DFT results

Q: What does the study of a defect in DD-RSH-CAM (with r²SCAN's lattice and size correction) give for the point defect H_i in Li2CdSiO4 (I-42m)?
A: The interstitial H donor level below the CBM (DD-RSH-CAM) is 1.02 eV, the defect acceptor ionization energy EA − EV from DD-RSH-CAM is 5.35 eV, the DD-RSH-CAM depth of the defect's deepest level from the nearer band edge is 1.02 eV and the E_f(H_i⁺) at the VBM (DD-RSH-CAM, relative to H2 gas) is -2.88 eV.

Task: estimate the the study of a defect in DD-RSH-CAM (on r²SCAN's structures) result for the point defect H_i in SrZnBeO3 (Cc).
Answer: interstitial H donor level below the CBM (DD-RSH-CAM) 1.53 eV, defect acceptor ionization energy EA − EV from DD-RSH-CAM 5.00 eV and DD-RSH-CAM depth of the defect's deepest level from the nearer band edge 1.53 eV

Q: What does the study of a defect in DD-RSH-CAM (with r²SCAN+rVV10's lattice and size correction) give for the point defect H_i in As2O5 (C2/c)?
A: The interstitial H donor level below the CBM (DD-RSH-CAM) is 0.67 eV, the defect acceptor ionization energy EA − EV from DD-RSH-CAM is 5.24 eV, the DD-RSH-CAM depth of the defect's deepest level from the nearer band edge is 0.67 eV and the E_f(H_i⁺) at the VBM (DD-RSH-CAM, relative to H2 gas) is -4.27 eV.

Task: estimate the the study of a defect in DD-RSH-CAM (with r²SCAN+rVV10's lattice and size correction) result for the point defect H_i in LiMg2InO4 (I4/mmm).
Answer: interstitial H donor level below the CBM (DD-RSH-CAM) 0.44 eV, defect acceptor ionization energy EA − EV from DD-RSH-CAM 5.43 eV, DD-RSH-CAM depth of the defect's deepest level from the nearer band edge 0.44 eV and E_f(H_i⁺) at the VBM (DD-RSH-CAM, relative to H2 gas) -2.32 eV

Task: estimate the the study of a defect in DD-RSH-CAM (on r²SCAN+rVV10's structures) result for the point defect H_i in K3TlNbO3F3 (I4mm).
Answer: interstitial H donor level below the CBM (DD-RSH-CAM) 0.07 eV, defect acceptor ionization energy EA − EV from DD-RSH-CAM 4.37 eV and DD-RSH-CAM depth of the defect's deepest level from the nearer band edge 0.07 eV

Task: estimate the the study of a defect in DD-RSH-CAM (with r²SCAN's lattice and size correction) result for the point defect H_i in Zn4GeSiO8 (F-43m).
Answer: interstitial H donor level below the CBM (DD-RSH-CAM) 0.61 eV, defect acceptor ionization energy EA − EV from DD-RSH-CAM 4.96 eV, DD-RSH-CAM depth of the defect's deepest level from the nearer band edge 0.61 eV and E_f(H_i⁺) at the VBM (DD-RSH-CAM, relative to H2 gas) -2.71 eV

Q: What does the study of a defect in DD-RSH-CAM (with r²SCAN+rVV10's lattice and size correction) give for the point defect H_i in BiInF6 (Pmc2_1)?
A: The interstitial H donor level below the CBM (DD-RSH-CAM) is 1.27 eV, the defect acceptor ionization energy EA − EV from DD-RSH-CAM is 5.56 eV, the DD-RSH-CAM depth of the defect's deepest level from the nearer band edge is 1.27 eV and the E_f(H_i⁺) at the VBM (DD-RSH-CAM, relative to H2 gas) is -3.99 eV.

Task: estimate the the study of a defect in DD-RSH-CAM (with r²SCAN+rVV10's lattice and size correction) result for the point defect H_i in AlOsNCl6 (Pc).
Answer: interstitial H donor level below the CBM (DD-RSH-CAM) 4.19 eV, defect acceptor ionization energy EA − EV from DD-RSH-CAM 3.86 eV, DD-RSH-CAM depth of the defect's deepest level from the nearer band edge 1.98 eV and E_f(H_i⁺) at the VBM (DD-RSH-CAM, relative to H2 gas) -1.28 eV

Q: What does the study of a defect in DD-RSH-CAM (on r²SCAN+rVV10's structures) give for the point defect H_i in LiGeO2F (C2/m)?
A: The interstitial H donor level below the CBM (DD-RSH-CAM) is 1.40 eV, the defect acceptor ionization energy EA − EV from DD-RSH-CAM is 8.17 eV and the DD-RSH-CAM depth of the defect's deepest level from the nearer band edge is 1.40 eV.